Computed values

α-cristobalite SiO2(101) with 4.9 single silanols per nm², C atom (in C2H5Cl3Mo; bonded to 3 H and C) of the adsorbed product of the step O-MoCl4* + BEt3 → O-MoEtCl3* + BEt2Cl (earlier: MoCl5 binds at O-H and loses Cl as HCl), coverage 0.61 per nm² / HSE06 ΔSCF on r2SCAN+rVV10 geometries (remark: not checked against measurements; the product may have lower forms) / core-level C 1s binding-energy shift (relative to C bonded to 3 H and C in gaseous BEt3): 0.25 eV
uncovered (0001) face of ruthenium, C atom (bonded to 3 H and N; one of 8 alike) of intact adsorbed Ta(NMe2)5, coverage 0.99 per nm² / r2SCAN ΔSCF on r2SCAN+rVV10 geometries (remark: not checked against measurements; at best metastable, as a reacted form is lower) / C 1s core-level shift with respect to C bound to 3 H and N in gaseous PDMAT after adding the adsorbate-free surface's work function: -0.06 eV / initial-state part of the C 1s shift (relative to C bonded to 3 H and N in gaseous Ta(NMe2)5, after adding the adsorbate-free surface's work function): 1.91 eV / final-state (screening) part of the C 1s shift (relative to C bonded to 3 H and N in gaseous Ta(NMe2)5, after adding the adsorbate-free surface's work function): -1.97 eV
Si(100)-(2×1) slab with one OH at the same end of every dimer in a row and one H at the opposite end, C atom (in a molecule with no bond to the surface; bonded to H and 2 C; one of 5 alike) of intact adsorbed aniline, coverage 0.85 per nm² / r2SCAN ΔSCF on r2SCAN+rVV10 geometries (remark: not checked against measurements) / core-level C 1s binding-energy shift (relative to C bonded to H and 2 C in gaseous aniline, 1.39 and 1.40 Å from its heavy neighbours): -0.66 eV / initial-state part of the C 1s shift (relative to C bonded to H and 2 C in gaseous aniline, 1.39 and 1.40 Å from its heavy neighbours): 0.40 eV / final-state (screening) part of the C 1s shift (relative to C bonded to H and 2 C in gaseous aniline, 1.39 and 1.40 Å from its heavy neighbours): -1.06 eV
uncovered (110) face of molybdenum, C atom (in C8H10O2Ru; bonded to 2 H, C and Ru; one of 2 alike) of reacted tricarbonyl(2,3-dimethylbutadiene)ruthenium (split into C8H10O2Ru (on Mo) and CO (on Mo)), coverage 0.89 per nm² / PBEsol ΔSCF on r2SCAN+rVV10 geometries (remark: not checked against measurements; other products may be lower) / core-level C 1s binding-energy shift (relative to C bonded to 2 H, C and Ru in gaseous Ru(dmbd)(CO)3, after adding the adsorbate-free surface's work function): -1.43 eV
hydroxylated monoclinic HfO2(-111) surface (2.3 terminal OH/nm², 2.3 bridging OH/nm²), C atom (bonded to H and 2 C) of intact adsorbed acetylacetone (enol), coverage 0.76 per nm² / HSE06 ΔSCF on r2SCAN+rVV10 geometries (remark: not checked against measurements; at best metastable, as a reacted form is lower; a bond of the surface opens) / C 1s XPS chemical shift vs. C bonded to H and 2 C in the free acetylacetone (Hacac) molecule: -1.30 eV
bare α-Al2O3(0001), C atom (in C2H3O2; bonded to 3 H and C) of reacted acetic acid (split into C2H3O2 (on Al) and H (on O)), coverage 0.73 per nm² / r2SCAN ΔSCF on r2SCAN+rVV10 geometries (remark: not checked against measurements; other products may be lower) / C 1s binding energy minus that of C bonded to 3 H and C in gaseous AcOH: -0.91 eV / initial-state C 1s CLS vs. C with 3 H and one C as nearest neighbors in AcOH vapor: -0.11 eV / C 1s BE shift due to final-state effects (ref. C bound to 3 H and C in AcOH vapour): -0.80 eV